DFT results

zinc-blende SiGe (F$\bar{4}$3m), Co$_{Si}$ center, an ordered alloy, charge -1, spin 1, about Cs symmetry, nucleus: Si with 4 Ge at 2.41 to 2.42 Å, 3.9 Å from the atom with the most spin, mean of 2 alike; PBEsol on HSE06 geometries (remark: rough, as it's sensitive to the k-mesh; the isotropic part lacks core polarization); isotropic hyperfine constant a(²⁹Si) -2.96 MHz; anisotropic ²⁹Si hyperfine constant b (A∥ = a + 2b) 0.39 MHz
amorphous InGaZnO_x (In/Ga/Zn molar ratio 2/1/1), In atom (with a share of the trapped electrons; neighbours O at 2.19, 2.25, 2.25, 2.31 and 2.32 Å; nearest metal In at 2.85 Å; 3.73 Å from the defect) at an O vacancy holding one H (charge -1; as H on metal; the missing O was bonded to 1 In and 2 Ga; nearest metals Ga at 1.9 Å, Ga at 2.0 Å, In at 2.3 Å, In at 3.0 Å and Zn at 3.5 Å); r2SCAN meta-GGA (remark: such values missed their lab check, which had only other elements; a learned potential made the glass; it may ionize in a larger cell; metals trap two of the electrons, and in HSE06 such forms are almost never as stable as charge +1); C_Q(¹¹⁵In) -209 MHz; EFG asymmetry parameter η 0.32